DFT results

Within r²SCAN-L, monoclinic Be2PH (Pm) is found to have an average ³¹P isotropic shielding of 768 ppm and a spread of ³¹P isotropic shieldings across sites of 38 ppm.